Simulation summary

LaRu2SiAs(100) surface (I4mm), slab thickness = 10.5 Å by HSE06 → computed E_gap 0.00 eV